a-SiO2 with a surface OH coverage of 4.1 per nm², reaction O-H* + Mo(C6H6)2 → O-Mo(C6H6)(C6H6·H)*, 1.45 nm² surface unit cell, gas-phase pressure of 10 Pa by transition-state theory on ωB97M-V//r2SCAN+rVV10 (remark: r2SCAN+rVV10 missed its lab check on sticking probabilities; a lower path may exist; a structure isn't fully relaxed; one patch of a glass that a learned potential made; the slab has a lower form) -> log10 of the forward rate per site in s⁻¹ at 250 °C, ignoring the reverse reaction -0.9
TiN (Fm-3m), dissolved Cu, rich limits set by the pure elements or spontaneous vacancies, ignoring other compounds by optB86b-vdW on r2SCAN geometries (remark: the same calculation in r2SCAN missed its lab check) -> Q (V_Ti mechanism, equilibrium, Ti-rich, from the most stable site) 6.04 eV, equilibrium activation energy for diffusion by the N vacancy mechanism, relative to its most stable site (Ti-rich limit) 2.84 eV, equilibrium activation energy for diffusion by the Ti vacancy mechanism, relative to its most stable site (N-rich limit) 2.96 eV, Q (V_N mechanism, equilibrium, N-rich, from the most stable site) 9.82 eV
silicon dangling bond back-bonded to one oxygen and two germanium atoms near the interface of HfO2/SiO2 on Si0.75Ge0.25(001) biaxially strained to match silicon, 0.4 Å into the Si0.75Ge0.25 from interface 4, the lower (001) face of Si0.75Ge0.25 against SiO2, total charge 0, reaction: among the atoms of Si• + H2S, a step that breaks Hf-S and forms Si-S and Hf-H by HSE06 (remark: one path at one site in one model; a more direct path may be much lower; not checked against measurements) -> forward reaction barrier 0.64 eV, reverse barrier 0.18 eV
2×1-reconstructed Si(001) with rebonded SB steps, otherwise H-terminated, reaction Si4H10(g) → Si2H5* + Si2H5* (dissociative adsorption) at two neighbouring rebonded atoms at a step's foot (bare Si and bare Si), in-plane supercell area 4.73 nm² by r2SCAN+rVV10 -> Si-Si distance at the transition state (a bond that the reaction forms, shorter of two) 2.81 Å, Si-Si distance at the transition state (a bond that the reaction forms, longer of two) 3.25 Å, d(Si–Si) at the TS (bond cleaved) 2.36 angstrom, lower bound on the magnitude of the imaginary frequency at the transition state 109 1/cm
Hf0.5Zr0.5O2 with the monoclinic P21/c structure, Yb acceptors on 18.8% of the cation sublattice, O-site vacancies (4.69%) providing charge compensation, zero stress, one Hf13Zr13Yb6O61 special quasirandom structure (SQS) by r2SCAN+rVV10 (remark: not checked against measurements; the monoclinic phase is strongly distorted) -> direction-averaged optical permittivity 4.50
R3m-phase InGaZnO4 doped on the Zn site at Nb/(Nb + Zn) = 11.1 at.% (1.4×10²¹ Nb atoms/cm³), crystalline, Ga and Zn in distinct layers, ordered neutral dopants, lattice constants fixed at pristine r2SCAN values, SOC neglected by LAK on r2SCAN geometries (remark: not checked against measurements) -> mean energy of the second-lowest majority-spin Nb d level in the conduction band (above the valence band edge) 5.43 eV, bottom of the second-lowest majority-spin Nb d level in the conduction band (above the valence band edge) 5.27 eV, top of the second-lowest majority-spin Nb d level in the conduction band (above the valence band edge) 5.58 eV, filling of the second-lowest majority-spin Nb d level in the conduction band 0.0 %, share on Nb of the second-lowest majority-spin Nb d level in the conduction band 49 %
3C-SiC (F-43m, No. 216), La(Si) center, 1 × 10²⁰ cm⁻³ neutral defects, each with 1 unpaired spin by PBEsol (partly with r2SCAN force constants) + T-matrix and Boltzmann transport (remark: the same calculation in r2SCAN missed its lab check; leaves out scattering by the defect's spin or reorientation; from a small supercell, whose images affect the defect strongly; sensitive to a small gap between the defect's levels) -> ⟨τph-def⁻¹⟩ at 2 THz (IFC perturbation only) 7.1 ns⁻¹, ⟨τph-def⁻¹⟩ at 3 THz (IFC perturbation only) 730 ns⁻¹, ⟨τph-def⁻¹⟩ at 4 THz (IFC perturbation only) 81 ns⁻¹, ⟨τph-def⁻¹⟩ at 6 THz (IFC perturbation only) 140 ns⁻¹, ⟨τph-def⁻¹⟩ at 8 THz (IFC perturbation only) 130 ns⁻¹, ⟨τph-def⁻¹⟩ at 12 THz (IFC perturbation only) 61 ns⁻¹
gaseous NHtBu⁻, singlet, anion of: tert-butylaminyl radical by ωB97X-D3(BJ) -> min. signed Hirshfeld charge on one CH3 unit -0.12 e, most positive stockholder (Hirshfeld) charge on a single CH3 moiety -0.09 e, net Hirshfeld charge on the carbon atom carrying no hydrogen atoms -0.08 e, Hirshfeld charge of the NH group -0.58 e
sinoite (Si2N2O), Vac(O)–Vac(Si) pair, charge -3, spin 1/2, about C1 symmetry, nucleus: N with 2 Si at 1.61 to 1.62 Å, 3.77 Å from the atom with the most spin by r2SCAN on HSE06 geometries (remark: in a test radical the isotropic part was over 25% off the all-electron value) -> isotropic ¹⁴N hfcc 4.81 MHz, ¹⁴N dipolar HFCC A_dip (A∥ = A_iso + 2A_dip) 0.54 MHz
zinc-blende GaP (F-43m), Y on Ga's site, neutral, 1e20 defects/cm³ by HSE06 (partly with r2SCAN force constants) + T-matrix and Boltzmann transport (remark: the same calculation in r2SCAN missed its lab check; from a small supercell, whose images affect the defect strongly) -> drop in κ_lat at T = 300 K 69 %, additional thermal resistivity at 300 K 19 m K/kW
InGaZnO4 in the amorphous state, reaction Ga-O + H2 → Ga-H + H-O of one molecule with one Ga-O bond, at one 1.84 Å bond picked for a low product, with the attacked Ga bonded to 4 O, and the leaving O to 2 Ga and 1 Zn at angles of 89° and 96° to the bond, with the molecule beside it, before it reacts by r2SCAN+rVV10 (remark: a learned potential made the glass) -> distance between the attacked Ga and the leaving O 1.89 angstrom, d(Ga–H) between the attacked atom and the attacking atom from the molecule 2.13 angstrom, attacking hydrogen–transferred hydrogen separation 0.76 angstrom, interatomic distance between the departing O and the migrating H 2.19 angstrom
initial complex formed between TaF5 and N2H4 in the gas phase before protolytic cleavage to Ta(NH2NH)F4 and HF, 2S+1 = 1 by ωB97X-D3(BJ) -> entropy with respect to the infinitely separated reactants (298 K, 1 bar) -155.2 J/(mol K), q_Hirshfeld (first reactant fragment) -0.29 e
Ge(001)-(2×1)-Br surface, reaction H2(g) + Br* → H* + HBr(g) (exchange with a surface group; the two bonds swap partners) at a surface Ge atom, in-plane supercell area 2.56 nm² by ωB97M-V//r2SCAN+rVV10 (remark: not checked against measurements) -> activation energy from the adsorbed state 1.91 eV, ETS relative to separated reactants 1.86 eV, reverse barrier from the adsorbed products 1.40 eV
gas-phase reaction B(iBu)3 → BH(iBu)2 + Me2C=CH2 by CCSD(T)//ωB97M-V (remark: the same calculation in ωB97M-V missed its lab check) -> one-step activation enthalpy at 298 K 115.9 kJ mol⁻¹
CH2NCH adsorbed on Al/Co-terminated CoAl(110) by RPBE//rev-vdW-DF2 (remark: the same calculation in rev-vdW-DF2 missed its lab check) -> formation energy relative to CH4(g), NH3(g) and H2(g) 3.48 eV
aqueous conversion of [Ce(C2H4NO2)(OH)(H2O)5]⁺ (distorted dodecahedral, doublet, ligand bound by 1 amine N and 1 carboxyl O) to [Ce(C2H4NO2)(OH)(H2O)3]⁺ (octahedral, doublet, ligand bound by 1 amine N and 1 carboxyl O), balanced by liquid water; ligand, in any protonation state: glycinate by ωB97M-V/SMD//B3LYP-D4 with no outer waters (remark: not checked against measurements) -> standard Gibbs energy difference (products − reactants) at 25 °C 5.5 kJ mol⁻¹